Task: estimate the OFR2 result for Cd3 Se1 Te2 (P3m1).
Answer: ΔHf -0.5 eV per atom